First-principles data

Cd₅SeS₄ (R3m) by G0W0 from r²SCAN -> electron complexity factor (G0W0) 1, minimum eigenvalue of the G0W0 electron effective mass tensor 0.16 m_e, G0W0 electron effective mass along the heaviest direction 0.17 m_e, assured n-type complexity factor calculated with G0W0 1, assured electron density-of-states effective mass (G0W0) 0.16 m_e
Zn₂Fe₃GaO₈ (R-3m) by r²SCAN+U -> average volume per atom 11 Å³ per atom
AgZnGaS3 (Cm), (31-1) surface by r2SCAN -> surface energy per unit area 0.6 J/m2
PrPd₄Sb₂ (301) (P4₂/mnm) by r2SCAN -> work function Φ 4.2 eV
Cu2MnAl-type Mn₂CoAl by r2SCAN -> hyperbolic bandwidth 0.00 eV, chroma √(a*² + b*²) 6, CIE 1976 lightness (L*) 74.6, CIELAB a* 5, CIE b* -3, lowest plasma energy Ep over electric-field directions 5.67 eV
CuTaS₃ (Pnma) by r²SCAN+rVV10 -> LTC in the direction of easiest heat flow at room temperature from the phonon Boltzmann equation at the r2SCAN level 16.90 W/m-K
Y₂GeP (20-1) (C2/m) by r2SCAN -> surface energy per unit area 0.8 J/m2
Mg₃Ir₂In₂ (11-20) (R-3m) by r2SCAN -> surface energy per unit area 1.2 J/m2
Mg2TeO5 (Cmcm) by HSE06 -> computed bandgap 4.3 eV
La₃NiGa (Pmc2₁) by r2SCAN -> bulk modulus B0 48 GPa
Y₃Mg₅ (Cmmm) by anisotropic Eliashberg theory in r²SCAN -> superconducting transition temperature from anisotropic Eliashberg theory in r2SCAN, including any correction for spin-orbit coupling 0.0 K
MoRu₂ (C2/m) by r2SCAN -> formation enthalpy 0.0 eV/atom
La₅Pt₂ (C2/c) by r2SCAN -> average volume per atom 32 Å³ per atom
Mn₃Fe (Pmmm) by r2SCAN -> bulk modulus B0 83 GPa
Ca₂Ga₂SeS₄ (P-3m1) by HSE06+D3 -> net spin moment 0.0 μ_B/atom
benitoite-type BaSi₄O₉ by an optimally tuned hybrid with spin-orbit coupling -> computed bandgap 8.0 eV
BaCa₂MgSi₂O₈ (11-20) (P-3) by r2SCAN -> surface energy per unit area 1.1 J/m2
Cr2UO6 (P-31m) by r²SCAN+U -> net spin moment 0.0 μ_B/atom
In3VO6 (R3) by r²SCAN+U -> largest local moment 1.56 μB, saturation magnetization 0.00 T, energy change from FM to the most stable non-FM ordering -2 meV per magnetic atom
NaMn3S6 (P-3m1) by r2SCAN -> net spin moment 1.0 μ_B/atom
Mg5Te4S (I-4), temperature: 900, bands: hse06, carriers: electrons, doping: 19 by r²SCAN's bands fitted to HSE06's (with spin-orbit coupling) -> band gap used in the calculation (HSE06 with spin-orbit coupling) 3.05 eV
NaCaSiO3(OH) (P21) by r²SCANh -> low-frequency dielectric constant 8
Ba₂Zn (I4/mmm) by vdW-DF-cx -> net spin moment 0.0 μ_B/atom
Sr2Pd4As3 (I-4m2), (114) surface by r2SCAN -> surface energy per unit area 0.9 J/m2